{"formula": "tetragonal Rb₂TeO₄", "sg": "I-42m, no. 121", "xc": "PBEsol", "static relative permittivity": 4.2}
{"formula": "orthorhombic CdLi₂SiS₂Te₂", "sg": "Fmm2, no. 42", "xc": "r2SCAN+D3(BJ)", "remark": "doubtful", "static relative permittivity": 8.9}
{"formula": "Ba2BeN2", "sg": "I4/mmm", "case": "-0.75% uniaxial strain along [100]", "xc": "PBEsol+D3(BJ)", "remark": "doubtful", "static relative permittivity": 37.8}
{"formula": "CdCN2", "sg": "R-3m", "case": "-0.75% uniaxial strain along [11-20]", "xc": "r2SCAN", "static relative permittivity": 11.0}
{"formula": "cubic Li-Ti-Rh-Pb compound LiTiRhPb", "sg": "F-43m, no. 216", "case": "at p = 2.5 GPa", "xc": "PBEsol", "static relative permittivity": 34.6}
{"formula": "monoclinic LiNaH₄O₂BrI", "sg": "Pm, no. 6", "case": "at p = 2 GPa", "xc": "r2SCAN+D3(BJ)", "static relative permittivity": 8.1}
{"formula": "rhombohedral perovskite GaLaO₃", "xc": "r2SCAN", "static relative permittivity": 30.7, "experimental value": "GaLaO3 (orthorhombic, Pnma): static permittivity = 25 (at 1 MHz)"}
{"formula": "rhombohedral calcium tantalum oxide Ca₃Ta₂O₈", "sg": "R-3m, no. 166", "xc": "r2SCAN", "static relative permittivity": 36.6}
{"formula": "cubic calcium indium oxide CaIn₂O₄", "sg": "Fd-3m, no. 227", "xc": "r2SCAN+D3(BJ)", "static relative permittivity": 9.2}
{"formula": "orthorhombic barium tin sulfide Ba₃SnS₄", "sg": "Pmm2, no. 25", "case": "at p = 2 GPa", "xc": "r2SCAN", "remark": "doubtful", "static relative permittivity": 18.2}
{"formula": "tetragonal scandium tantalum oxide ScTaO₄", "sg": "I4₁md, no. 109", "case": "in the unit cell of IrTaO₄", "xc": "PBEsol", "static relative permittivity": 33.8}
{"formula": "rhombohedral strontium bismuth tin oxide SrBi₂SnO₆", "sg": "R3, no. 146", "case": "at p = 4 GPa", "xc": "PBEsol", "static relative permittivity": 31.5}
{"formula": "triclinic InScTeS₅", "sg": "P1, no. 1", "xc": "PBEsol", "static relative permittivity": 16.4}
{"formula": "cubic magnesium tin fluoride MgSnF₆", "sg": "Fm-3m, no. 225", "xc": "PBEsol", "static relative permittivity": 4.7}
{"formula": "rhombohedral Zn₄BeSSe₄", "sg": "R3m, no. 160", "xc": "PBEsol", "static relative permittivity": 9.6}
{"formula": "monoclinic potassium sodium gold carbide K₂NaAu₃C₆", "sg": "C2/m, no. 12", "xc": "PBEsol", "static relative permittivity": 9.1}
{"formula": "Ti4Pt4Sn3Si", "sg": "Pmm2", "xc": "PBEsol", "remark": "doubtful", "static relative permittivity": 25.1}
{"formula": "monoclinic scandium vanadium oxide ScVO₄", "sg": "P2/c, no. 13", "case": "at p = 3 GPa", "xc": "r2SCAN", "static relative permittivity": 32.5}
{"formula": "SrB2O4", "sg": "Cccm", "case": "on the lattice of CaB2O4", "xc": "PBEsol", "static relative permittivity": 6.8}
{"formula": "monoclinic ordered Mg₀.₅Hg₀.₅S", "sg": "Cm, no. 8", "xc": "PBEsol", "static relative permittivity": 17.7}
{"formula": "tetragonal ordered Hf₀.₅Zr₀.₅O₂", "sg": "P-4m2, no. 115", "case": "at p = 2.5 GPa", "xc": "PBEsol", "static relative permittivity": 45.6, "experimental value": "Hf0.5Zr0.5O2 (alloy): static permittivity = 61 (10 nm film, 1 kHz, zero bias, oxygen-deficient (0.1 s ozone dose), mixed orthorhombic/tetragonal, small-signal capacitance)"}
{"formula": "La3Tl3S3TeSe2", "sg": "Cm", "case": "+5.4% shear strain between [100] and [010]", "xc": "r2SCAN", "static relative permittivity": 21.5}
{"formula": "monoclinic ordered Sn₀.₅Si₂.₅N₄", "sg": "Pm, no. 6", "xc": "PBEsol", "static relative permittivity": 9.7}
{"formula": "orthorhombic indium hafnium oxide In₂HfO₅", "sg": "Cmcm, no. 63", "xc": "PBEsol", "static relative permittivity": 13.3}
{"formula": "hexagonal cesium sodium selenide CsNaSe", "sg": "P-6m2, no. 187", "xc": "PBEsol", "static relative permittivity": 11.1}
{"formula": "trigonal tin carbide SnC", "sg": "P3m1, no. 156", "case": "(0001) plane strained biaxially by +2.4%", "xc": "r2SCAN", "remark": "doubtful", "static relative permittivity": 14.1}
{"formula": "orthorhombic Rb₄HCl₃", "sg": "Cmmm, no. 65", "xc": "r2SCAN", "static relative permittivity": 6.0}
{"formula": "tetragonal cesium rubidium indium oxide CsRbIn₂O₄", "sg": "I-4, no. 82", "xc": "r2SCAN+D4", "static relative permittivity": 10.1}
{"formula": "monoclinic Mg₂Sr₃BaAs₂P₂", "sg": "Cm, no. 8", "xc": "PBEsol", "remark": "doubtful", "static relative permittivity": 15.9}
{"formula": "rock-salt MgSe", "case": "+3.6% strain along [001], no Poisson relaxation", "xc": "r2SCAN", "static relative permittivity": 24.2}
{"formula": "ZnCd2C3N6", "sg": "C2/m", "case": "+2% biaxial strain in the (010) plane, other dimensions held", "xc": "r2SCAN+D3(BJ)-ATM", "static relative permittivity": 17.7}
{"formula": "orthorhombic titanium oxide TiO₂", "sg": "Ibam, no. 72", "xc": "r2SCAN", "static relative permittivity": 7.8, "experimental value": "TiO2 (rutile, P42/mnm): static permittivity = 173 (single crystal, along the principal crystal axis)"}